Simulation summary

* RbBaCrS4 (P2_1/m, monoclinic): r2SCAN+rVV10 occupation n_3p per S atom 4.8, band center ε_3p − EF of occupied S states -2.66 eV
* Ti5NbSn2 (P-4m2, tetragonal): r2SCAN occupation n_5p per Sn atom 3.3, band center ε_5p − EF of occupied Sn states -3.07 eV
* Na2CePaSe4 (P2/m, monoclinic): r2SCAN+rVV10 occupation n_5d per Ce atom 1.8, occupation n_4f per Ce atom 1.3, band center ε_4f − EF of occupied Ce states -0.67 eV, occupation n_6d per Pa atom 2.4, occupation n_5f per Pa atom 1.9, band center ε_5f − EF of occupied Pa states -0.93 eV
* V12CuGe3 (Pmmm, orthorhombic): r2SCAN occupation n_3d per V atom 4.0, band center ε_3d − EF of occupied V states -1.58 eV, occupation n_3d per Cu atom 9.6, band center ε_3d − EF of occupied Cu states -3.78 eV, occupation n_4s per Ge atom 1.3, band center ε_4s − EF of occupied Ge states -9.72 eV